crystal  symmetry  theory  remark  energy of mixing from NbWS4 and NbWSe4 in the Pm structure [meV/atom]
Nb1 S2 Se2 W1  Pm, monoclinic  PET-MAD-S 1.6 (machine-learned potential)  doubtful: it includes the strain energy of another functional's geometry  -7.218